DFT results

| crystal | symmetry | system | functional | remark | transition level above valence band (+1/0) [eV] | pressure coefficient of the transition level's height above the valence band (+1/0) [meV/GPa] | pressure coefficient of the transition level's depth below the conduction band (+1/0) [meV/GPa] |
|---|---|---|---|---|---|---|---|
| wurtzite aluminum nitride | #186 | molybdenum dopant on an aluminum site, lowest-energy structure taken separately for each charge | DD-r2SCAN | the spin is unsure; not checked against measurements | 4.34 | 3 | 41 |